Calculated properties

At the r2SCAN level, cubic Tl3Tm [Pm-3m, cubic] shows an ε_2 at 0.5 eV excluding the intraband (Drude) term of 144, an ε_2 at 0.75 eV excluding the intraband (Drude) term of 55, an ε_2 at 1 eV excluding the intraband (Drude) term of 43, an ε_2 at 1.25 eV excluding the intraband (Drude) term of 35, an ε_2 at 1.5 eV excluding the intraband (Drude) term of 25 and an ε_2 at 2 eV excluding the intraband (Drude) term of 15. At the r2SCAN level, Zr5CuZn4 [P4/mmm] shows an ε_2 at 3 eV excluding the intraband (Drude) term of 15 and an ε_2 at 5 eV excluding the intraband (Drude) term of 7.2. According to r2SCAN, tetragonal In2Cu2RhNiZr2 [P-4m2, tetragonal] has an ε_2 at 0.5 eV excluding the intraband (Drude) term of 20, an ε_2 at 0.75 eV excluding the intraband (Drude) term of 28, an ε_2 at 1 eV excluding the intraband (Drude) term of 43, an ε_2 at 1.25 eV excluding the intraband (Drude) term of 26, an ε_2 at 1.5 eV excluding the intraband (Drude) term of 18 and an ε_2 at 2 eV excluding the intraband (Drude) term of 16. According to r2SCAN, Hf3Mo2Pd [Cmmm] has an ε_2 at 0.5 eV excluding the intraband (Drude) term of 83, an ε_2 at 0.75 eV excluding the intraband (Drude) term of 44, an ε_2 at 1 eV excluding the intraband (Drude) term of 43, an ε_2 at 1.25 eV excluding the intraband (Drude) term of 33, an ε_2 at 1.5 eV excluding the intraband (Drude) term of 24 and an ε_2 at 2 eV excluding the intraband (Drude) term of 17.